Calculated properties

According to optB88-vdW, the Sn_Mg defect (next to 4 Mg and 4 Zr) in Mg₂ZrRh in F4̄3m (1 in 16) has a density of states within about 0.4 eV of the Fermi level of 0.761 states/eV per atom.
At the DFT-LDA level, Bi4Se2S in C2/m shows a density of states within about 0.4 eV of the Fermi level of 0.164 states/eV per atom.
At the HSE06 hybrid DFT level, a (110)-oriented surface of In₂V₂O₇ in C2/m (10.3 Å film) shows a net magnetic moment of 0.0 μB per atom.
At the HSE12 level, a (001)-oriented surface of KAsF₆ in C2/m (16.8 Å film) shows a computed smallest direct gap of 9.075 eV.
At the PBEsol+DMFT level, the V_Fe⁰ defect in cubic FeZrF₆ (32-atom cell) (remark: doubtful: the run may have ended in a false, metastable or unconverged electronic or spin state) shows a largest lasting moment of a d shell in the paramagnet of 4.851 μB and a largest instantaneous moment of a d shell of 4.865 μB.
According to r2SCAN meta-GGA, Mg substituting for Ti in Ti2Mo2Ru in I4/mmm (1 in 10) has a lattice constant a of 3.112 Å, a lattice constant c of 15.71 Å, a mean distance from the doped site to its 14 nearest neighbours of 2.901 Å and a change in volume per atom of 0.325 %.
At the DFT-LDA level, the Co_Al defect in C38-type MnAlGe (1 in 8) (remark: doubtful: it includes the strain energy of another functional's geometry) shows a substitution energy of 0.7 eV.
At the BEEF-vdW level, a neutral Ta vacancy in a sheet of PtTa2Se6 (27-atom cell) shows a density of states within about 0.4 eV of the Fermi level of 0.229 states/eV per atom.